HSEsol run on Ag8Mg16Al7SbTe32 in I-42m finished: calculated bandgap = 1.78 eV